Calculated properties

4H-silicon carbide, complex formed by scandium substituting for silicon and vanadium substituting for silicon, 4H polytype, charge -1, spin 1/2, on the quasi-cubic site of Si and the quasi-cubic site of Si, about C1 symmetry, nucleus: V with 4 C at 1.88 to 2.00 Å, part of the defect and with the most spin
functional: r2SCAN on HSE06 geometries
net spin on the atom (in its Voronoi cell): 0.981 electrons

baddeleyite-type hafnium dioxide, Al$_{\mathrm{Hf}}$-Lu$_{\mathrm{Hf}}$ complex, charge -1, spin 1/2, about C1 symmetry, nucleus: Hf with 7 O at 2.03 to 2.28 Å, 3.72 Å from the atom with the most spin
functional: HSE06
remark: this charge is never the stable one
net spin on the atom (in its Voronoi cell): 0.000 electrons
net d spin on the atom (in its PAW sphere): -0.001 electrons

ordered Hf$_{0.5}$Zr$_{0.5}$O$_{2}$ in Pc, No. 7, Al$_{\mathrm{Hf}}$-Ti$_{\mathrm{Hf}}$ complex, polar orthorhombic phase, Hf and Zr in alternate (001) planes, charge 0, spin 1/2, about C1 symmetry, nucleus: Ti with 7 O at 1.84 to 2.71 Å, part of the defect, 2.71 Å from the atom with the most spin
functional: PBEsol on HSE06 geometries
remark: a lower, rearranged state exists
net spin on the atom (in its Voronoi cell): -0.004 electrons

silicon, Cu$_{\mathrm{i}}$ center, charge 0, spin 1/2, about Td symmetry, nucleus: Si with 4 Si at 2.35 to 2.36 Å, 4.78 Å from the atom with the most spin, mean of 4 alike
functional: PBEsol on HSE06 geometries
remark: probably depends on the cell's size
net spin on the atom (in its Voronoi cell): 0.025 electrons